First-principles data

We ran r2SCAN+rVV10 on CoAgAs (space group P21/m) and found that its atomic volume is 14.6 Å³ per atom.
We ran DFT (r2SCAN) on YNiB (space group P63/mmc) (without spin polarization) and found that its enthalpy of formation is -0.40 eV atom⁻¹.